{"compound": "diffusion of the Co self-interstitial along the Σ11 (113)[1-10] symmetric tilt grain boundary in fluorite CoSi2", "method": "PBEsol", "remark": "not checked against measurements", "energy of the defect at the boundary minus that of the same defect in bulk CoSi2 [eV]": 0.13}